compound; space group; case; theory; remark; ΔHf [eV atom⁻¹]
TiMnIrPt; Pmmm; -; GGA-PBEsol; -; -0.65
monoclinic PbCdSn2TeSe3; #5; -; mBEEF; doubtful: it includes the strain energy of another functional's geometry; -0.37
RuRh3Al4; P4/mmm; -; GGA-PBEsol; -; -1.02
orthorhombic Ba2Cr4As4N; #47; spins ferromagnetic; SCAN+rVV10; doubtful: it includes the strain energy of another functional's geometry; -0.67
CoTi2O4; Fd-3m; -; DFT-LDA; doubtful: it includes the strain energy of another functional's geometry; -2.63
tetragonal SmLa2O4Cl; #123; -; r²SCAN; -; -3.44
rhombohedral Ba2CaB6O12; #148; -; WC; doubtful: it includes the strain energy of another functional's geometry; -2.75
tetragonal Ca2AgPd3Al4; #115; -; r²SCAN; -; -0.66
monoclinic PbPdSe2O6; #15; -; SevenNet-l3i5 (machine-learned potential); -; -0.86
tetragonal ordered In0.5Al0.5BAs2; #121; -; GGA-PBEsol; -; 0.10
hexagonal Na4SrCO; #187; -; r²SCAN; -; 0.05
TiFe2Zn; P4/mmm; -; WC; doubtful: it includes the strain energy of another functional's geometry; -0.13
monoclinic PdWS2Se2; #12; -; rVV10; -; -0.31
tetragonal Ti5WRu4; #123; -; r2SCAN+rVV10; doubtful: it includes the strain energy of another functional's geometry; -0.66
monoclinic La2CoRu2Ni; #12; -; GGA-PBEsol; -; -0.17
tetragonal La5TlSe4; #87; -; SG4; -; -1.68